Calculated properties

gas-phase reaction LaCl2 → LaCl + Cl | PBE0-D3(BJ) | length of the La-Cl bond to the dissociating ligand before dissociation: 2.543 angstrom | overall Wiberg-Mayer bond order between the leaving ligand and the rest of the complex: 1.11 | relaxed bond force constant k_relaxed for the bond that dissociates: 169 N/m | sum of Bader atomic charges over the leaving ligand in the reactant: -0.70 e | vertical electronic dissociation energy (unrelaxed fragments): 514 kJ/mol